Q: What does DFT-r2SCAN give for a free-standing 1.05 nm thick (110) film of rhodium aluminide [Pm-3m, No. 221] (slab of 5 atomic layers, ordered H adlayer (8 atoms/nm²) on the top surface)?
A: The DOS(E_F) normalised by the number of atoms in the conductor is 0.281 states/(eV atom).